First-principles data

1. YPtAl (P-62m): PBEsol elastic constant C44 59.84 GPa, Poisson's ratio (Hill average) 0.350, longitudinal speed of sound in a polycrystal 4.393 km/s, transverse speed of sound in a polycrystal 2.109 km/s, elastic Debye temperature 263.5 K
2. SrZn2F6 (strontium zinc fluoride) (C2/m): r²SCAN lowest optical phonon at the zone centre (negative if imaginary) 76.17 cm⁻¹, mean electronic relative permittivity 2.150, long-wavelength refractive index (mean over directions) 1.466
3. BAl3P3As (Pmm2): LDA longitudinal speed of sound in a polycrystal 7.565 km/s, transverse speed of sound in a polycrystal 4.238 km/s, elastic Debye temperature 533.6 K
4. CsNa4Cl5 (cesium sodium chloride) (Immm): PBEsol volume 26.4 Å³ per atom
5. Pt-Pd-Pb compound PtPdPb4 (P4/mmm): PBEsol density 12.52 g/cm³, mean distance to the nearest neighbour 2.898 Å, lattice constant a 4.739 Å, lattice constant c 6.677 Å, mean distance from the Pb site to its 4 nearest neighbours 2.898 Å
6. germanium ditelluride (P2_1/c), keeping the SiTe2 lattice: rVV10 lowest optical phonon at the zone centre (negative if imaginary) 22.73 cm⁻¹
7. Ru-Al compound Ru2Al3 (I4/mmm), (110) biaxial strain, ε_∥ = -4.5%, ε_⊥ = 0: PET-MAD-S 1.6 (machine-learned potential) lowest optical phonon at the zone centre (negative if imaginary) 156.5 cm⁻¹
8. Zn2OS (I-42d): PBEsol elastic constant C33 136.8 GPa, elastic constant C44 57.93 GPa, highest zone-centre vibration of the computed cell 466.3 cm⁻¹, Poisson's ratio (Hill average) 0.345, longitudinal speed of sound in a polycrystal 5.615 km/s, transverse speed of sound in a polycrystal 2.731 km/s